DFT results

We ran r2SCAN with semicore states on an In atom (bonded to 6 O at 2.05 to 2.42 Å) in reduced-density amorphous InGaZnO<sub>4</sub> (ρ = 4.75 g cm⁻³) (quenched, defect-free, sample ID 6) (remark: such values missed their lab check, which had only other elements; a learned potential made the glass) and found that its ¹¹⁵In nuclear quadrupole coupling constant (C_Q) is 407 MHz.
When an In atom (bonded to 5 O; to 6 O without the defect; 3.89 Å from the defect) at an O vacancy (charge +2; the missing O was bonded to 2 In and 1 Ga; nearest metals Ga at 1.9 Å, In at 2.2 Å, In at 2.2 Å, In at 3.4 Å and In at 3.8 Å) in amorphous In-Ga-Zn oxide (In:Ga:Zn = 3:1:1) is calculated with LAK on r2SCAN geometries (remark: such values missed their lab check, which had only other elements; a learned potential made the glass; includes a lasting rearrangement of the glass), the ¹¹⁵In nuclear quadrupole coupling constant (C_Q) is -312 MHz.